[r2SCAN meta-GGA] Au1 La1 Ni4 [F-43m]: magnetisation = 0.20 T, spin polarisation at Fermi level = -72 %
[r2SCAN meta-GGA] Ba1 In1 La1 [P4/nmm]: magnetisation = 0.016 T, spin polarisation at Fermi level = 43 %
[r2SCAN meta-GGA] La3Zn4Ga2 [C2/m]: magnetisation = 0.063 T, spin polarisation at Fermi level = 27 %
[r2SCAN meta-GGA] Cu3NiTi8S16 [R3m]: magnetisation = 0.051 T, spin polarisation at Fermi level = 57 %
[r2SCAN meta-GGA] Fe3 Ta5 [P6_3/mcm]: magnetisation = 0.003 T, spin polarisation at Fermi level = 6 %
[r2SCAN meta-GGA] Ni1 Pt3 [Pnma]: magnetisation = 0.39 T, spin polarisation at Fermi level = -43 %
[r2SCAN meta-GGA] Cr2 Ga3 N3 V4 [C2/c]: magnetisation = 0.22 T, spin polarisation at Fermi level = -26 %
[r2SCAN+U] C4 K1 Ni3 O12 [R32]: magnetisation = 0.28 T, spin polarisation at Fermi level = 100 %